According to RPA+rSE@PBEsol//r2SCAN+rVV10, PH<sub>3</sub>/hydroxylated m-HfO<sub>2</sub>(-111), OH density 2.3 nm⁻² terminal and 2.3 nm⁻² bridging (not dissociated, surface concentration 0.76E14 cm-2) (remark: not checked against measurements) has an adsorption energy (negative if bound) of -0.82 eV.
According to HSE06 on r2SCAN geometries, an In atom (neighbours O at 2.06, 2.08, 2.16, 2.28 and 2.38 Å; H at 2.35 Å; nearest metal Zn at 3.18 Å; 2.35 Å from the defect) at interstitial H (charge 0; as H on metal; nearest metals Zn at 1.7 Å, Zn at 1.8 Å, In at 2.4 Å, Zn at 2.5 Å and In at 3.2 Å) in amorphous InGaZnO4 (remark: a learned potential made the glass; this method's Ga and In couplings were 30 to 70% too small in two measured radicals; the isotropic part lacks core polarization; this form is never the stable one in HSE06) has an isotropic ¹¹⁵In HFCC of -145 MHz, a weakest principal hyperfine coupling to the indium-115 nucleus of -140 MHz, a ¹¹⁵In A-tensor principal value (middle by absolute value) of -145 MHz and a strongest principal hyperfine coupling to the indium-115 nucleus of -148 MHz.
At the r²SCAN level, Mg-doped m-HfO<sub>2</sub> (P21/c), 3.12 cat% Mg, with 1.56% compensating O vacancies (epitaxially strained to the (001) plane of the polar phase at +2% biaxial strain, in its own lowest-energy orientation, single Hf<sub>31</sub>MgO<sub>63</sub> SQS) (remark: not checked against measurements) shows a shortest pseudocubic lattice parameter of 5.128 Å, an intermediate axis length of the pseudocubic unit cell of 5.129 Å and a longest pseudocubic lattice parameter of 5.344 Å.
At the r2SCAN-D4//ωB97X-D3(BJ) level, the gas-phase dissociative ionization e⁻ + Ru(allyl)(CO) → Ru(allyl) + CO⁺ + 2 e⁻ (remark: not checked against measurements) shows a reaction threshold energy from thermochemistry at 0 K of 16.38 eV.
At the r2SCAN on HSE06 geometries level, Cr<sub>Si</sub> in 4H-silicon carbide (space group P6<sub>3</sub>mc) (4H polytype, charge 0, spin 1, on the quasi-cubic site of Si, about C3v symmetry, nucleus: C with 3 Si at 1.88 Å and 1 Cr at 1.97 Å, 1.97 Å from the atom with the most spin) shows a spin density integrated over the atom's Voronoi cell of -0.035 electrons.
According to ωB97M-V//ωB97X-D3(BJ), the fragmentation of an isolated Si(CF<sub>3</sub>)F<sub>2</sub> molecule into SiF<sub>2</sub>⁻ and CF<sub>3</sub> upon electron attachment (remark: not checked against measurements) has a reaction threshold energy from thermochemistry at 0 K of 1.09 eV.
According to ωB97X-D3(BJ), SiH<sub>4</sub> + SiH<sub>2</sub> → Si<sub>2</sub>H<sub>6</sub> (insertion, gas phase) has a r_Si–H (broken bond, product geometry) of 3.17 Å, a MBO(Si···H) for the cleaved bond in the product of 0.00, a Si-Si distance (new bond in the product) of 2.33 Å, a Si-Si Mayer bond order (new bond in the product) of 0.95, a Si-H distance in the product (new bond) of 1.49 Å and a Mayer bond order (MBO) of the newly formed Si–H bond in the product of 0.95.
According to r2SCAN on r2SCAN+rVV10 geometries, a free-standing (011) film of 8 cation layers cut from monoclinic (P21/c) Hf0.5Zr0.5O2 (Hf and Zr in alternate planes, with 3 H2O taken up on each face per 38 Å² cell) (remark: not checked against measurements; sensitive to the arrangement of H) has an absolute vacuum-level difference between the two surfaces of 0.05 eV.
According to PBEsol ΔSCF on r2SCAN+rVV10 geometries, an O atom (in C6H20HfN3O3Zr; bonded to H and Zr; accepting an H bond from O) of the adsorbed product of the step Zr-O-H* + Hf(NMe2)4 → Zr-O-Hf(NMe2)3* + HNMe2 (earlier: ZrCl4 binds at O-H and loses Cl as HCl, then H2O replaces the grafted group's Cl with OH, releasing HCl (three times)) on α-cristobalite SiO<sub>2</sub>(101) surface with 4.9 single silanol groups per nm² (adsorbate coverage of 0.61 per nm²) (remark: not checked against measurements; the product may have lower forms) has an O 1s BE shift from O with 2 bonded H neighbors in H<sub>2</sub>O vapor of -2.10 eV.
At the r²SCAN level, an O atom (bonded to 2 In and 2 Zn; 2.39 Å from the defect) at an O vacancy holding one H (charge +1; as H on metal; the missing O was bonded to 3 In and 1 Zn; nearest metals In at 2.0 Å, In at 2.3 Å, In at 2.5 Å, Zn at 2.6 Å and Zn at 2.6 Å) in amorphous InZnO_x (In/Zn = 1/1) (remark: not checked against measurements; a learned potential made the glass; without the cell's charged background, about 0.2 eV higher per unit of positive charge; with the core hole its sign may differ) shows an initial-state O 1s core-level binding energy shift relative to the O average in the defect-free film of 0.37 eV and an O 1s binding energy shift in the initial-state approximation, relative to the same atom without the defect of 0.20 eV.
At the r²SCAN level, niobium (Nb) (space group Im-3m) ((112)[-1-11] shear loading, all other σ<sub>ij</sub> = 0) (remark: this method missed its lab check; the structure may change to another form before the highest stress) shows an ideal shear strength (first maximum of the true stress) of 6.12 GPa and a ratio of ideal shear strength to shear modulus of 0.253.
At the optB88-vdW//rev-vdW-DF2 level, Al(N(CH3)2)(dmap) adsorbed on Al/Ni-terminated NiAl(110) (dmap: 1-dimethylamino-2-propoxide) (remark: the same calculation in rev-vdW-DF2 missed its lab check) shows a formation energy relative to Al(s), CH<sub>4</sub>(g), H<sub>2</sub>O(g), NH<sub>3</sub>(g) and H<sub>2</sub>(g) of 2.07 eV.
At the PBEsol on HSE06 geometries level, the model's 36 C atoms bonded to three C and one O in the diamond in a stack of SiO2 on diamond(111) (remark: atoms' shifts narrowly missed their lab check; one small model of the interface) shows a mean initial-state C 1s binding-energy shift (relative to the mean line inside the diamond) of 1.07 eV, a lowest initial-state C 1s binding-energy shift (relative to the mean line inside the diamond) of 0.82 eV and a highest initial-state C 1s binding-energy shift (relative to the mean line inside the diamond) of 1.23 eV.
At the rev-vdW-DF2 on r2SCAN+rVV10 geometries level, one Ar atom in amorphous Si:H at 10 at.% H concentration (cell composition H<sub>12</sub>Si<sub>108</sub>) (guest in the most stable position of one cell, its centre 2.57 Å from the nearest atom of the empty glass, nearest guest–host pair Ar–H at 2.65 Å) (remark: not checked against measurements; a learned potential made the glass) shows a dissolution energy (referenced to the free gas, negative if favorable) of -0.22 eV.
According to r2SCAN+rVV10, polar orthorhombic (Pca21) Hf<sub>0.5</sub>Zr<sub>0.5</sub>O<sub>2</sub> with Y on 12.5% of the cation sites and compensating vacancies on 3.12% of the O sites (stress-free, Hf<sub>14</sub>Zr<sub>14</sub>Y<sub>4</sub>O<sub>62</sub> SQS supercell, one configuration) (remark: not checked against measurements) has a bulk modulus K (VRH) of 210 GPa and a Hill-averaged shear modulus of 91 GPa.
At the r2SCAN-D4//PBE0-D3(BJ) level, the gas-phase reaction Hf(tBu)(NMe2)3 → Hf(NMe2)3 + tBu (remark: not checked against measurements) shows an enthalpy of bond dissociation at 298 K of 248.2 kJ mol⁻¹.
At the B3LYP-D4/C-PCM with no outer waters level, [Fe(C<sub>7</sub>H<sub>3</sub>NO<sub>4</sub>)(H<sub>2</sub>O)<sub>3</sub>]⁺ in aqueous solution (distorted octahedral, sextet, ligand bound by 2 carboxyl O and 1 ring N; ligand, in any protonation state: dipicolinate) shows an O–H bond length for the most positively charged H of 0.973 Å, a zero-point energy (ZPE) of 446.8 kJ mol⁻¹ and a coordination number of iron of 6.
According to PBEsol, Re solute substituting for Mo at the screw dislocation with Burgers vector 1/2⟨111⟩ in molybdenum (Mo) (space group Im-3m) (b = 1/2⟨111⟩, ξ ∥ ⟨111⟩, defect repeated periodically every 8.1 Å along the line) (remark: the same calculation in r2SCAN missed its lab check in other metals) has an E<sub>b</sub> to the dislocation, positive if attractive of 0.13 eV.
According to LC-ωPBE-D3(BJ)/SMD//B3LYP-D4 with no outer waters and a literature proton hydration energy, the aqueous half-reaction [CeO(H2O)6]²⁺ + e⁻ ⇌ [Ce(OH)2(H2O)5]⁺ (remark: the same calculation in ωB97M-V/SMD missed its lab check; the method's mean absolute error on like measurements is 0.44 V) has a standard half-cell reduction potential versus SHE of 0.92 V.
According to r2SCAN+rVV10, a surface Ni atom (bonded to H and 4 Si, and to Al of the adsorbate; 0.2 Å above the adsorbate-free surface's top heavy atom) beside intact adsorbed AlH3(NMe3) on clean NiSi(010) slab (Miller indices referred to the Pnma cell with b shortest) (adsorbate coverage of 0.89 per nm²) (remark: the thin slab distorts; the surface is metastable, as it has a lower form; at best metastable, as a reacted form is lower) has a bond length d(Ni-H) of 1.62 Å, a smallest bonded Ni–Si distance of 2.26 Å, a largest bonded Ni–Si distance of 2.42 Å and a surface–adsorbate Ni–Al bond length of 2.34 Å.
According to LDA, a stack of MoS2, WS2 and WS2 (bottom to top) in AbA BaB CbC stacking (stacking sequence read from the bottom up, capital letters denote anions, lattice-matched by strain) (remark: not checked against measurements) has an interlayer distance between the facing atomic planes of layers 1 and 2 from the bottom of 2.931 Å and an interlayer distance between the facing atomic planes of layers 2 and 3 from the bottom of 2.942 Å.
At the HSE06 ΔSCF on r2SCAN+rVV10 geometries level, a C atom (in C6H18N3Ti; bonded to 3 H and N; one of 6 alike) of the adsorbed product of the step Si-H* + Ti(NMe2)4 → Si-Ti(NMe2)3* + HNMe2 on silicon (100) surface in the 2×1 reconstruction with one hydrogen atom bonded to each dimer atom (adsorbate coverage of 0.85 per nm²) (remark: not checked against measurements; the product may have lower forms) shows a shift in carbon 1s binding energy from that of carbon bonded to 3 H and N in gaseous tetrakis(dimethylamino)titanium of 0.03 eV.
According to DD-RSH-CAM, Cl on Sb's site in zinc-blende GaSb (space group F-43m) (remark: a charge may not be stable) has a lowest stable charge state of -2 e.
At the r2SCAN+rVV10 level, Mo on free-standing graphene with a quadruple vacancy formed by removing one C and its three nearest neighbours (adsorbed state, relaxed) shows a Bader charge of Mo of 1.35 e and a minimum Mo–C separation of 2.10 Å.